| formula | system | theory | remark | result |
|---|---|---|---|---|
| fluorite CaF2 | gold interstitial (Au_{i}), at the energy minimum of the migration path | DFT-r2SCAN | not checked against measurements | elastic dipole P at charge +1, Fermi level at the valence band maximum, with Pij = P δij (positive for expansion of the host) 11.7 eV |
| rock-salt TaC | platinum atom occupying a tantalum lattice site (PtTa) | RPBE | not checked against measurements | isotropic elastic dipole (positive for lattice expansion) 2.6 eV |
| GaSb | gallium-on-antimony antisite (GaSb), lowest-energy configuration for each charge state | HSEsol | not checked against measurements | elastic dipole P at charge -2, Fermi level at the valence band maximum, with Pij = P δij (positive for expansion of the host) -2.9 eV |
| GaAs | antimony atom occupying a gallium lattice site (SbGa), lowest-energy configuration for each charge state | DFT-HSE06 | - | diagonal component of the isotropic elastic dipole tensor, P11 = P22 = P33 (charge state 0, positive for lattice expansion) 9.5 eV |